HSE06 ΔSCF on r2SCAN geometries predicts that the point defect V_{As} in CuAu-I ordered InGaAs2 in P-4m2, #115 (In and Ga in alternate (001) planes (the real alloy is mostly random), charge +1, atom: Ga with 3 As at 2.40 to 2.41 Å, 3.0 Å from the defect) (remark: such values missed their lab check, which had only other elements; one k-point can split like atoms by about 0.3 eV) has a binding-energy shift of the Ga 2p photoemission peak from its position in the defect-free material of 0.73 eV.